DFT results

formula & space group & functional & remark & ω_max(Γ) [cm-1] \\
\hline
CaLaAuSSe2 & Cmcm & GGA-PBEsol & without LO-TO splitting & 236 \\
lithium gold bismuth selenide LiAuBi2Se4 & P2/m & PET-OMat-S (machine-learned potential) & without LO-TO splitting & 229 \\